{"compound": "hydrogen-free silicon oxycarbide glass with 9 atomic percent carbon (simulated as Si42C10O64)", "system": "one Ne atom", "method": "rev-vdW-DF2 on r2SCAN+rVV10 geometries", "remark": "not checked against measurements; the glass is a bond-switching model", "solution energy E_sol at the lowest-energy site (gas-phase reference, negative = bound, median over 5 simulation cells) [eV]": -0.10}
{"compound": "organosilicate glass (SiCOH) with two methyl groups to three Si (modelled as Si27C18O45H54)", "system": "one H2O molecule", "method": "r2SCAN on r2SCAN+rVV10 geometries", "remark": "not checked against measurements; the glass is a bond-switching model", "solution energy E_sol at the lowest-energy site (gas-phase reference, negative = bound, median over 5 simulation cells) [eV]": -0.33}
{"compound": "H12Si108 model of a-Si:H with 10% H", "system": "one H2O molecule", "method": "rev-vdW-DF2 on r2SCAN+rVV10 geometries", "remark": "not checked against measurements; a learned potential made the glass; for the intact gas, which may also react with the glass", "solution energy E_sol at the lowest-energy site (gas-phase reference, negative = bound, median over 5 simulation cells) [eV]": -0.48}
{"compound": "vitreous HfO2", "system": "one He atom", "method": "r2SCAN on r2SCAN+rVV10 geometries", "remark": "not checked against measurements; a learned potential made the glass", "solution energy E_sol at the lowest-energy site (gas-phase reference, negative = bound, median over 5 simulation cells) [eV]": 0.28}
{"compound": "a-SiC:H with 42 at.% H (modeled as Si40C44H60)", "system": "one HF molecule", "method": "PBE0-D3(BJ) on r2SCAN+rVV10 geometries", "remark": "not checked against measurements; the glass is a bond-switching model", "solution energy E_sol at the lowest-energy site (gas-phase reference, negative = bound, median over 5 simulation cells) [eV]": -0.37}
{"compound": "a-SiCN:H (21 at.% H, Si46N32C26H28)", "system": "one Kr atom", "method": "rev-vdW-DF2 on r2SCAN+rVV10 geometries", "remark": "not checked against measurements; the glass is a bond-switching model; in some cells counted from a lower form of the glass", "solution energy E_sol at the lowest-energy site (gas-phase reference, negative = bound, median over 5 simulation cells) [eV]": -0.25}
{"compound": "a-SiCN:H (39 at.% H, Si36N22C28H54)", "system": "one Xe atom", "method": "r2SCAN on r2SCAN+rVV10 geometries", "remark": "not checked against measurements; the glass is a bond-switching model", "solution energy E_sol at the lowest-energy site (gas-phase reference, negative = bound, median over 5 simulation cells) [eV]": 0.12}
{"compound": "vitreous SiO2", "system": "one CO molecule", "method": "r2SCAN on r2SCAN+rVV10 geometries", "remark": "not checked against measurements; a learned potential made the glass", "solution energy E_sol at the lowest-energy site (gas-phase reference, negative = bound, median over 5 simulation cells) [eV]": -0.10}
{"compound": "amorphous organosilicate dielectric (SiCOH) with a CH2 bridge fraction of 0.25 (model composition Si32C16O48H32)", "system": "one Ne atom", "method": "PBE0-D3(BJ) on r2SCAN+rVV10 geometries", "remark": "not checked against measurements; the glass is a bond-switching model", "solution energy E_sol at the lowest-energy site (gas-phase reference, negative = bound, median over 5 simulation cells) [eV]": -0.06}
{"compound": "amorphous SiO2 with one OH group per six Si atoms (Si36O75H6 model)", "system": "one CH4 molecule", "method": "r2SCAN on r2SCAN+rVV10 geometries", "remark": "not checked against measurements; the glass is a bond-switching model", "solution energy E_sol at the lowest-energy site (gas-phase reference, negative = bound, median over 5 simulation cells) [eV]": -0.07}
{"compound": "vitreous Al2SiO5", "system": "one triplet O2 molecule", "method": "PBE0-D3(BJ) on r2SCAN+rVV10 geometries", "remark": "not checked against measurements; a learned potential made the glass; the search can miss sites where the gas takes an electron or reacts; in some cells counted from a lower form of the glass", "solution energy E_sol at the lowest-energy site (gas-phase reference, negative = bound, median over 5 simulation cells) [eV]": 0.25}
{"compound": "OSG (SiCOH) with one methyl group per Si atom (modeled as Si22C22O33H66)", "system": "one Xe atom", "method": "rev-vdW-DF2 on r2SCAN+rVV10 geometries", "remark": "not checked against measurements; the glass is a bond-switching model", "solution energy E_sol at the lowest-energy site (gas-phase reference, negative = bound, median over 5 simulation cells) [eV]": -0.10}